Calculated properties

HSE06 ΔSCF on r²SCAN+rVV10 geometries predicts that a surface Hf atom (bonded to 7 O; 2.0 Å below the adsorbate-free surface's top heavy atom) beside reacted HCl (split into Cl (on Hf) and H (on O)) on hydroxylated monoclinic HfO2(-111) slab carrying 2.3 terminal OH groups, 2.3 bridging OH groups and 2.3 H2O molecules per square nanometer of surface (coverage 0.76 per nm²) (remark: its lab check passed, but had no case like this; its calibration, in a metal, may not carry over; other products may be lower; less sure for a transition metal in a compound) has a core-level Hf 4f7/2 binding energy (from the vacuum level of the adsorbate-free surface, calibrated to one measured line) of 21.11 eV.